According to r2SCAN, tetragonal ordered Cs₁.₅K₀.₅S [P4̄m2, #115] has a directional harmonic mean hole mass ⟨1/mh*⟩⁻¹ of 2.204 m_e and a maximum phonon frequency at Γ (simulation cell) of 176.6 cm-1.

At the PBEsol level, rhombohedral In₇NP₆ [R3m, #160] shows a second-order elastic constant C44 of 27.82 GPa, a Poisson's ratio from the Hill-averaged bulk and shear moduli of 0.308, an empirically estimated Vickers hardness of 4.684 GPa, a polycrystalline P-wave velocity of 4.738 km s⁻¹, a polycrystalline transverse sound velocity of 2.496 km s⁻¹ and a θD from the mean sound velocity of 288.4 K.

At the r2SCAN level, orthorhombic hafnium monosilicide [Cmcm, #63] shows an EPC constant λ of 0.168 and an electronic mean free path at T = 300 K of 20.44 nm.

At the PBEsol level, tetragonal titanium monosilicide [P4/mmm, #123] shows a mean density of states in a window of roughly ±0.2 eV centred on EF of 0.498 states/eV per atom and a mean Fermi speed of 4.996 10⁵ m/s.

According to DD-PBE0, LuZnAsO [P4/nmm] has a computed energy gap of 1.64 eV.

According to LDA, cubic zinc telluride (under uniaxial strain of +1.6% in the [111] direction, other dimensions fixed) has a computed energy gap of 1.19 eV. Measurements on unstrained ZnTe (zinc blende, F-43m) find a band gap of 2.25 eV.

According to PET-OMat-S (machine-learned potential), orthorhombic cesium orthovanadate [Imm2, #44] has a mean atomic volume of 25.4 Å³/atom.

According to PBEsol, monoclinic CsCdHgGaSe₄ [C2, #5] has an electron effective mass m* of 0.20 m_e.

According to r²SCAN+rVV10, trigonal Ge₂As₂Te₅ [P3̄m1, #164] (under biaxial strain of -2.4% in the (101̄0) plane, other dimensions fixed) has an avg. NN distance rNN of 2.848 angstrom, a shortest Ge nearest-neighbour distance of 2.884 angstrom and a maximum distance from Ge to its first-shell neighbors of 2.932 angstrom.

At the PBEsol level, CaMg6Sc [P-6m2] shows a second-order elastic constant C33 of 82.22 GPa, a second-order elastic constant C44 of 20.71 GPa, a Poisson's ratio from the Hill-averaged bulk and shear moduli of 0.297, a polycrystalline P-wave velocity of 5.547 km s⁻¹, a polycrystalline transverse sound velocity of 2.981 km s⁻¹ and a θD from the mean sound velocity of 342.8 K.

According to r²SCAN+SOC, monoclinic KAgSbCl₆ [C2, #5] (remark: doubtful: the average over energy may be far from the value at the Fermi level itself, and can even change the other way) has a mean density of states in a window of roughly ±0.2 eV centred on EF of 0.600 states/eV per atom.

According to r2SCAN, rhombohedral Sr₂AgO₂Br [R3̄m, #166] has a frequency of the lowest Γ-point optical mode (negative values denote imaginary frequencies) of 54.06 cm-1, a lattice thermal conductivity (κxx + κyy + κzz)/3 at 300 K of 4.528 W m-1 K-1, a lattice thermal conductivity κ⊥ (normal to c) at 300 K of 4.778 W m-1 K-1, a c-axis phonon thermal conductivity κph at T = 300 K of 4.028 W m-1 K-1 and an average lattice thermal conductivity of the isotopically pure crystal at 300 K of 4.574 W m-1 K-1.